First-principles data

1. Rb₂(NH₂)Cl (P2₁/m): r²SCAN+rVV10 formation energy per atom -1.0 eV/atom
2. IrMo₃Te₅ (P-1): DFT (r2SCAN) formation energy per atom -0.3 eV/atom
3. AlTi3O6 (P2/c): DFT (r2SCAN) formation energy per atom -3.2 eV/atom
4. NaYCoWO₆ (P2₁): r²SCAN+U formation energy per atom -2.5 eV/atom
5. SnGeO (Cmcm): r²SCAN+rVV10 formation energy per atom -0.9 eV/atom
6. K₂Na₃B₃ (I4/mmm), nonmagnetic calculation: DFT (r2SCAN) formation energy per atom 0.0 eV/atom
7. Sn₂WO₄ (P2₁/c): r²SCAN+rVV10 formation energy per atom -1.7 eV/atom
8. Cu₂FeRh₃O₇ (R3m): r²SCAN+U formation energy per atom -1.0 eV/atom
9. MoSiO₅ (P2₁): r²SCAN+rVV10 formation energy per atom -2.5 eV/atom
10. SiNCl (Pca2₁): DFT (r2SCAN) formation energy per atom -1.4 eV/atom
11. Cu₂Ta₂Se₅ (P2): r²SCAN+rVV10 formation energy per atom -0.7 eV/atom
12. Li₆ScMg₆AlP₈ (F-43m): r²SCANh formation energy per atom -0.9 eV/atom
13. C (Pmma), nonmagnetic calculation: DFT (r2SCAN) formation energy per atom 0.2 eV/atom [expt.: C (diamond, Fd-3m): formation enthalpy = 1.9 kJ/mol]
14. VAsO₅ (C2): DFT (r2SCAN) formation energy per atom -1.5 eV/atom
15. BaCrSb (P4/nmm): r²SCAN+rVV10 formation energy per atom -0.7 eV/atom
16. MoRh₂Cu (P6₃/mmc): DFT (r2SCAN) formation energy per atom 0.0 eV/atom
17. MgB₂C₄ (C2/c): DFT (r2SCAN) formation energy per atom -0.1 eV/atom
18. V₂AgAl (P4/mmm): DFT (r2SCAN) formation energy per atom -0.2 eV/atom
19. AlClF₄ (P2₁/c): DFT (r2SCAN) formation energy per atom -2.6 eV/atom
20. GeIr2O7 (P21/c): r²SCAN+rVV10 formation energy per atom -1.1 eV/atom
21. La2PtO5 (C2/m): DFT (r2SCAN) formation energy per atom -2.6 eV/atom
22. CsBiMnCl₆ (P312): r²SCAN+U+rVV10 formation energy per atom -1.6 eV/atom
23. PdWO₄ (Cmcm), nonmagnetic calculation: r²SCANh formation energy per atom -1.6 eV/atom
24. BeB₂O₄ (P-1): DFT (r2SCAN) formation energy per atom -2.7 eV/atom
25. CoAu2Mo2Te5 (P-1): r²SCAN+rVV10 formation energy per atom -0.2 eV/atom
26. Cu₁₂Fe₁₇RuO₄₀ (C2/m): DFT (r2SCAN) formation energy per atom -1.3 eV/atom
27. InAlNbTe5 (P-1): r²SCAN+rVV10 formation energy per atom -0.4 eV/atom
28. ThTe₂ (P-3m1): r²SCAN+rVV10 formation energy per atom -1.3 eV/atom
29. AlSbO₃S (C2): r²SCAN+rVV10 formation energy per atom -2.0 eV/atom
30. BaCrRuH₆ (Cc): DFT (r2SCAN) formation energy per atom -0.3 eV/atom
31. WMo₂N₆ (R32): DFT (r2SCAN) formation energy per atom -0.4 eV/atom
32. ZnSnWSe5 (C2): r²SCAN+rVV10 formation energy per atom -0.6 eV/atom